Within r2SCAN, CsAlSeS (Ama2) (+1% uniaxial strain along [001], other dimensions held) is found to have an average nearest-neighbor distance of 2.634 Å, a shortest Cs–neighbor distance in the first coordination shell of 3.630 Å and a longest Cs–X distance (X = first-shell neighbor) of 4.376 Å.
SnSiO3 (R-3) (on the lattice of ZnSiO3) was studied in r2SCAN (remark: doubtful: a control may not isolate what it is meant to, or may not be quite as described), where its average nearest-neighbor distance equals 1.845 Å and its mean Sn-site bond distance (CN = 3) equals 2.304 Å.
Ti2Co3Al (R-3m) (on the lattice of Sc2Co3Al) was studied in r2SCAN, where its average nearest-neighbor distance equals 2.516 Å and its mean Ti-site bond distance (CN = 16) equals 2.915 Å.
Within r2SCAN, MgZr3N (Pmmm) (-3.6% uniaxial strain along [100], other dimensions held) is found to have an average nearest-neighbor distance of 2.418 Å, a shortest N–neighbor distance in the first coordination shell of 2.213 Å and a longest N–X distance (X = first-shell neighbor) of 2.226 Å.
ScCu4In (F-43m) (+2.4% uniaxial strain along [001], other dimensions held) was studied in r2SCAN, where its average nearest-neighbor distance equals 2.622 Å, its shortest In–neighbor distance in the first coordination shell equals 2.912 Å and its longest In–X distance (X = first-shell neighbor) equals 3.062 Å.
barium zincate (BaZnO2) (R-3m) was studied in HSE06, where its average nearest-neighbor distance equals 1.992 Å, its lattice parameter a equals 4.101 Å and its mean Ba-site bond distance (CN = 6) equals 2.706 Å.
InGaBAlAs4 (Pm) (on the lattice of InGaBAlP4) was studied in r2SCAN, where its average nearest-neighbor distance equals 2.219 Å and its mean first-shell distance at the As site equals 2.283 Å.
W2SnS3Se3 (Cm) (+1.6% biaxial strain in the (001) plane, other dimensions held) was studied in r²SCAN+D3(BJ), where its average nearest-neighbor distance equals 2.496 Å, its shortest S–neighbor distance in the first coordination shell equals 2.444 Å and its longest S–X distance (X = first-shell neighbor) equals 2.724 Å.
Within r2SCAN, CuGeSbTe (R3m) (+2.4% shear strain between [0001] and [11-20]) is found to have an average nearest-neighbor distance of 2.559 Å, a shortest Cu–neighbor distance in the first coordination shell of 2.533 Å and a longest Cu–X distance (X = first-shell neighbor) of 2.554 Å.
rock-salt aluminum nitride (+2.4% shear strain between [110] and [001]) was studied in r2SCAN, where its average nearest-neighbor distance equals 2.017 Å, its shortest N–neighbor distance in the first coordination shell equals 2.017 Å and its longest N–X distance (X = first-shell neighbor) equals 2.017 Å.
SrCaI4 (P2/m) (+2% biaxial strain in the (100) plane, other dimensions held) was studied in HSE06+D3, where its average nearest-neighbor distance equals 3.198 Å, its shortest I–neighbor distance in the first coordination shell equals 3.172 Å and its longest I–X distance (X = first-shell neighbor) equals 3.307 Å.
Within r2SCAN, FrLuS2 (P63/mmc) (on the lattice of FrLuSe2) is found to have an average nearest-neighbor distance of 3.025 Å and a mean S-site bond distance (CN = 3) of 2.795 Å.